First-principles data

tetragonal FeMnCs₂C₆N₆ in I4/mmm, B at the C position, on 1 of 12 sublattice sites | DFT (PBEsol) | substitution energy: -0.05 eV
rhombohedral Al₂Ti₃ in R3̄m, Hf at the Ti position (next to 7 Al and 7 Ti), on 1 of 21 sublattice sites | r2SCAN+rVV10 (remark: doubtful: it includes the strain energy of another functional's geometry) | substitution energy: 0.28 eV
CrIr8 in I4/mmm, Zn substituting for Ir (next to 1 Cr and 11 Ir), 1 in 24 | hybrid DFT (HSE06) (remark: doubtful: it includes the strain energy of another functional's geometry) | substitution energy: 0.34 eV
tetragonal Cd₂GeSiP₄ in I4̄, S at the P position, on 1 of 20 sublattice sites | r2SCAN+D3(BJ) (remark: doubtful: it includes the strain energy of another functional's geometry) | substitution energy: 0.24 eV
rhombohedral Bi2Te3 in R-3m, Ru substituting for Bi, 1 in 14 | rVV10 (remark: doubtful) | substitution energy: 1.32 eV
monoclinic Zn₂Hg₂SeTe₃ in Pm, I at the Se position (site 1 of 2), on 1 of 4 sublattice sites | DFT (PBEsol) | substitution energy: 0.45 eV
hexagonal BiK₂Rb in P6̄m2, Na at the K position (next to 3 Bi and 6 K), on 1 of 12 sublattice sites | SevenNet-l3i5 (machine-learned potential) | substitution energy: -0.08 eV
monoclinic GaIn₂As₃ in Pm, Sn at the As position (site 3 of 6), on 1 of 12 sublattice sites | MACE-MPA-0 (machine-learned potential) | substitution energy: 0.95 eV
tetragonal Bi₅GaBa₂ in I4mm, Sn at the Bi position (12-fold site), on 1 of 20 sublattice sites | DFT (PBEsol) (remark: doubtful) | substitution energy: -0.09 eV
hexagonal Al₃InTe₄ in P6₃mc, Bi at the Te position (site 1 of 4), on 1 of 24 sublattice sites | r2SCAN+D4 (remark: doubtful: it includes the strain energy of another functional's geometry) | substitution energy: 1.75 eV
triclinic W₂La₂O₉, Bi at the W position (5-fold site), on 1 of 4 sublattice sites | hybrid DFT (HSE06) (remark: doubtful: two programs disagree under PBEsol) | substitution energy: 8.18 eV
Sc2Ir in Fd-3m, Hf substituting for Sc (6-fold site), 1 in 16 | TM | substitution energy: -0.35 eV
WCo4Al in P-3m1, Fe substituting for Co (site 2 of 3), 1 in 24 | DFT (PBEsol) | substitution energy: -0.12 eV
purple plague (AuAl₂) in Fm3̄m, vanadium at the Au position, on 1 of 8 sublattice sites | r2SCAN+rVV10 (remark: doubtful: it includes the strain energy of another functional's geometry) | substitution energy: 3.23 eV
Rh7Pd in Fm-3m, Zn substituting for Pd, 1 in 4 | PET-MAD-S 1.6 (machine-learned potential) | substitution energy: -1.03 eV
trigonal VMo₃S₃Se₅ in P3m1, Fe at the Mo position (site 1 of 3), on 1 of 9 sublattice sites | rVV10 | substitution energy: 2.41 eV